DFT results

According to PBEsol, Mn2CoNi in Pmmm (remark: not the ground state; doubtful) has a ⟨vF⟩ of 2.349 10⁵ m/s. According to PBEsol, HfZrCSe in R3m, no. 160 ((0001)-plane biaxial strain: -2.4%) (remark: doubtful) has a ⟨vF⟩ of 5.227 10⁵ m/s. According to revPBE, ordered TiSi0.5Ge0.5 in C2/m, no. 12 ((001)-plane biaxial strain: -1%) (remark: doubtful) has a ⟨vF⟩ of 3.729 10⁵ m/s. At the PBE level, β-brass (CuZn) in Pm-3m (remark: doubtful) shows a ⟨vF⟩ of 13.54 10⁵ m/s. According to LDA, B1 hafnium mononitride (remark: doubtful) has a ⟨vF⟩ of 11.00 10⁵ m/s. At the PBEsol level, Zr2CN in P4/mmm, no. 123 (same cell size and shape as Nb2CN) (remark: doubtful) shows a ⟨vF⟩ of 8.382 10⁵ m/s. At the PBE+D3(BJ) level, α′-Ag3In ((111)-plane biaxial strain: -0.8%) shows a ⟨vF⟩ of 12.13 10⁵ m/s and a half-trace of the in-plane stress tensor (compression negative) of -0.804 GPa. According to MS2, HgZrNSb in P3m1 has a ⟨vF⟩ of 3.184 10⁵ m/s. At the rVV10 level, GaAlNSb in R3m, no. 160 (remark: doubtful) shows a ⟨vF⟩ of 8.957 10⁵ m/s. At the LAK level, Ga2NSb in P3m1 (remark: doubtful) shows a ⟨vF⟩ of 5.391 10⁵ m/s. According to PBEsol, hcp iridium in P63/mmc, no. 194 (pressurized to 15 GPa) (remark: doubtful) has a ⟨vF⟩ of 5.704 10⁵ m/s. According to TPSS, GaSn3 intermetallic in Fm-3m, no. 225 (pressurized to 3 GPa) (remark: doubtful) has a ⟨vF⟩ of 11.31 10⁵ m/s. At the rSCAN level, CuAgO (copper silver oxide) in F-43m, no. 216 shows a ⟨vF⟩ of 1.243 10⁵ m/s. At the r2SCAN level, ErNiBi intermetallic in F-43m, no. 216 (same cell size and shape as ScNiBi) shows a ⟨vF⟩ of 1.211 10⁵ m/s and a maximum atom-resolved spin moment of 2.878 μ_B. At the r2SCAN level, TaSiCSn in Pmm2, no. 25 (uniaxial strain ε = -0.5% along [001]) (remark: doubtful) shows a ⟨vF⟩ of 3.237 10⁵ m/s. At the PBEsol level, ordered AlAs0.5P0.5 in Imm2, no. 44 (remark: doubtful) shows a ⟨vF⟩ of 9.110 10⁵ m/s.